Calculated properties

* C₂₂H₂₄S₄ (space group P1̄, no. 2): SCC-DFTB+LJ (tight binding) directionally averaged hole effective mass (harmonic mean) 3.179 mₑ
* Sn₂H₂Cl₄ (space group P2₁/c, no. 14): r2SCAN+rVV10 directionally averaged hole effective mass (harmonic mean) 2.209 mₑ
* SrSbS₄ (space group P1̄, no. 2): DFT-r2SCAN directionally averaged hole effective mass (harmonic mean) 1.279 mₑ
* SrAg₂SnS₃Se (space group P2, no. 3): DFT-r2SCAN directionally averaged hole effective mass (harmonic mean) 0.407 mₑ, median energy of optical transitions 5.305 eV, ΔE vs. P1 order 0.083 meV per atom
* Sr₂TaNO₃ (space group Immm, no. 71), at 8 GPa: DFT-PBEsol directionally averaged hole effective mass (harmonic mean) 0.316 mₑ
* NbI5 (space group P-1): r2SCAN+D3(BJ) directionally averaged hole effective mass (harmonic mean) 0.911 mₑ
* Sc2In2Al3N7 (space group Cm), -1.6% uniaxial strain along [010]: DFT-r2SCAN (remark: doubtful) directionally averaged hole effective mass (harmonic mean) 1.134 mₑ
* MgCu₂SiSe₄ (space group I4̄2m, no. 121): DFT-r2SCAN directionally averaged hole effective mass (harmonic mean) 0.441 mₑ, Hill shear modulus 26.12 GPa, E_Hill 69.30 GPa, C11 91.05 GPa, C12 58.94 GPa